## BaAu5Si2 (Pnma)
DFT (r2SCAN) results
mean Ba Bader volume: 25.1 Å3
mean Au Bader volume: 23.4 Å3
mean Si Bader volume: 12.8 Å3

## WO3 (tungstic oxide) (Im-3)
DFT (r2SCAN) results
mean W Bader volume: 8.6 Å3
mean O Bader volume: 14.3 Å3

## SrVO3Cl (Pnma)
DFT (r2SCAN) results
mean Sr Bader volume: 17.1 Å3
mean V Bader volume: 6.9 Å3
mean O Bader volume: 13.9 Å3
mean Cl Bader volume: 26.8 Å3

## Na4BeCl6 (Cc)
r²SCAN+rVV10 results
mean Na Bader volume: 9.9 Å3
mean Be Bader volume: 1.8 Å3
mean Cl Bader volume: 37.7 Å3